Computed values

the SnNi(10-11) surface (space group P6/mmm) (5.2 Å film) was studied in PBEsol, where its mean density of states in a window of roughly ±0.2 eV centred on E_F equals 0.561 states/eV per atom.
the AuV2S4(110) surface (space group Imm2) (9.2 Å film) was studied in HSE12s, where its mean density of states in a window of roughly ±0.2 eV centred on E_F equals 0.174 states/eV per atom.
An ultrathin sheet of VHf3S4Se4 (space group Pm) (1 layer) was studied in rVV10, where its mean density of states in a window of roughly ±0.2 eV centred on E_F equals 0.415 states/eV per atom, its spin polarization ratio near the Fermi energy equals 86.60 % and its largest atomic spin magnetic moment equals 1.147 μ_B.
Within r²SCAN, the InSc2Se(11-20) surface (space group P6_3/mmc) (9.1 Å film) is found to have a mean density of states in a window of roughly ±0.2 eV centred on E_F of 0.731 states/eV per atom.
Within LDA, the NiLaGe3(100) surface (space group I4mm) (4.4 Å film) is found to have a mean density of states in a window of roughly ±0.2 eV centred on E_F of 0.536 states/eV per atom.
Within optPBE-vdW, the NiRuScSi2(100) surface (space group I-4m2) (7.7 Å film) is found to have a mean density of states in a window of roughly ±0.2 eV centred on E_F of 0.595 states/eV per atom.
Within r²SCAN, the Pt5Co4Fe(110) surface (space group Pmmm) (6.5 Å film) is found to have a mean density of states in a window of roughly ±0.2 eV centred on E_F of 0.743 states/eV per atom, a spin polarization ratio near the Fermi energy of -43.19 % and a largest atomic spin magnetic moment of 3.430 μ_B.
Within LDA, the (11-20) surface of Be2Hf (space group P6/mmm) (9.4 Å film) is found to have a mean density of states in a window of roughly ±0.2 eV centred on E_F of 0.978 states/eV per atom.